Simulation summary

## epsilon-Ti2N (space group P42/mnm), neutral N vacancy, N-rich
DFT-r2SCAN results
defect formation enthalpy ΔHf: 4.6 eV